crystal, case, functional, remark, result
IrF adsorbed on Ir(211) with an O precoverage of 11.0 nm⁻², slab cell with a surface area of 1.09 nm², r2SCAN+rVV10//rev-vdW-DF2, "the same calculation in rev-vdW-DF2 missed its lab check on clean surfaces; the layer rearranges into a higher form than its reference, and a lower one may exist; the search may have missed a lower arrangement of the layer", "reaction energy of formation from solid iridium, gaseous HF and gaseous H2 1.75 eV; weakening of adsorption relative to the clean surface (positive if weaker) 2.10 eV"
gaseous V(OH), name: hydroxovanadium, CCSD(T)//ωB97X-D3(BJ), not checked against measurements, ionization energy without geometry relaxation 6.93 eV; adiabatic ionization energy 6.78 eV; vertical electron affinity (VEA) 0.82 eV; adiabatic electron affinity EA_ad 0.86 eV; VDE (anion) 0.89 eV
"F adsorbed on clean Si(100)-p(2×2) with tilted dimers, 1.7 atoms/nm²", 1.18 nm² slab cell, r2SCAN+rVV10, -, "average Bader charge, before surface modification, on surface Si atoms that receive 1 added F -0.01 e; mean Bader charge of surface Si bonded to 1 added F, after modification 0.87 e; mean Si–Si back-bond length before modification, for back bonds that stay intact, surface Si bonded to 1 of the added F 2.352 Å; mean d(Si–Si) of intact back bonds, post-modification, surface Si with 1 added F 2.376 Å"
Zn/Si co-substituted wurtzite Al0.75Sc0.25N with cation-site fractions of 8.33% Zn and 8.33% Si, "zero pressure, one Al28Sc12Si4Zn4N48 SQS", HSE06, -, static relative permittivity ε_r normal to c at constant strain 9.33; static relative permittivity ε_r along c at constant strain 12.58
homogeneous gas reaction in which TaF5 and SiH2Cl2 swap ligands to yield TaHF4 and SiHCl2F, -, transition-state theory with Eckart tunneling on PW6B95-D3(BJ)//ωB97X-D3(BJ), not checked against measurements, common logarithm of the high-pressure limiting rate coefficient in cm³ molecule⁻¹ s⁻¹ at 100 °C -23.2; common logarithm of the high-pressure limiting rate coefficient in cm³ molecule⁻¹ s⁻¹ at 200 °C -21.4; common logarithm of the high-pressure limiting rate coefficient in cm³ molecule⁻¹ s⁻¹ at 300 °C -20.3; common logarithm of the high-pressure limiting rate coefficient in cm³ molecule⁻¹ s⁻¹ at 400 °C -19.4
an isolated pair of neutral K and Ni atoms, "lowest electronic state found, spin-unrestricted", scalar-relativistic r2SCAN, -, mean-square total spin ⟨S²⟩ at a distance of 0.2 Å 3.77; mean-square total spin ⟨S²⟩ at a distance of 0.25 Å 0.75; mean-square total spin ⟨S²⟩ at a distance of 0.3 Å 0.76; mean-square total spin ⟨S²⟩ at a distance of 0.35 Å 0.76; mean-square total spin ⟨S²⟩ at a distance of 0.4 Å 0.76; mean-square total spin ⟨S²⟩ at a distance of 0.45 Å 3.75
bare Ru(0001) slab, "F atom (in F5Mo; bonded to Mo, and to Ru of the surface; F-Mo 1.98 Å, F-surface Ru 2.17 Å; one of 2 alike) of the adsorbed product of the step MoF6 → MoF5* + F*, adsorbate coverage of 0.99 per nm²", PBEsol ΔSCF on r2SCAN+rVV10 geometries, not checked against measurements; the product may have lower forms, F 1s core-level shift (CLS) from F bound to Mo in gas-phase MoF6 after conversion to the vacuum scale by adding the adsorbate-free surface's work function -3.73 eV
bare TiN(100), "reaction MeSH → SMe* + H* (by S-H scission, on the surface's metal atoms; MeSH = methanethiol), 1.16 nm² cell, gas at 10 Pa", transition-state theory on optB88-vdW//r2SCAN+rVV10, r2SCAN+rVV10 missed its lab check on sticking probabilities; a structure isn't fully relaxed; assumes that the H is carried off, "base-10 logarithm of the per-site net rate in s⁻¹ at 150 °C, assuming no competing reactions 3.2; base-10 logarithm of the per-site net rate in s⁻¹ at 250 °C, assuming no competing reactions 2.7; base-10 logarithm of the per-site net rate in s⁻¹ at 350 °C, assuming no competing reactions 2.4; base-10 logarithm of the per-site net rate in s⁻¹ at 450 °C, assuming no competing reactions 2.2"
reaction Ti(N(CH3)2)* → Ti* + N(CH3)2* on Si-terminated C49-TiSi2(021) (axes a < c < b), -, RPBE//rev-vdW-DF2, this method puts whole depositions too far uphill, "reaction energy E_rxn, non-interacting separate adsorbates 0.68 eV"
gas-phase dissociative electron attachment e⁻ + BH2(SiMe3) → BH2⁻ + SiMe3, -, B2GP-PLYP-D3(BJ)//ωB97X-D3(BJ), not checked against measurements; a ground state's spin is unsure, thermodynamic threshold energy at 0 K 3.47 eV
a-InGaZnO4 at a low density of 5.53 g/cm³, "In atom (bonded to 5 O; 3.57 Å from the defect) at interstitial H (charge +1; as a hydroxyl; nearest metals Zn at 2.4 Å, Zn at 2.5 Å, Zn at 2.7 Å, In at 3.1 Å and Ga at 3.4 Å)", r2SCAN, "not checked against measurements; a learned potential made the glass; includes a lasting rearrangement of the glass; without the cell's charged background, about 0.2 eV higher per unit of positive charge; with the core hole its sign may differ", "In 1s binding energy shift in the initial-state approximation, relative to the In mean in the pristine film 0.22 eV; initial-state In 1s core-level binding energy shift relative to the same atom in the defect-free structure 0.01 eV"
loss of H⁺ from the C6H19N4⁺ cation to give neutral C6H18N4 in water, "ligand, in any protonation state: triethylenetetramine", ωB97M-V/SMD//B3LYP-D4 with no outer waters and a literature proton hydration energy, this method missed its lab check; the method's mean absolute error on like measurements is 3.0 log units, acid dissociation constant (pKa) at 25 °C 9.0; standard molar Gibbs energy of reaction at 25 °C 51.6 kJ mol⁻¹